{"compound": "NbPd12Sn3", "space_group": "P4/mmm", "system": "As substituting for Sn (site 2 of 2), 1 in 6", "method": "DFT (r2SCAN)", "electronic density of states near the Fermi level (within about 0.4 eV) [states/eV per atom]": 0.387}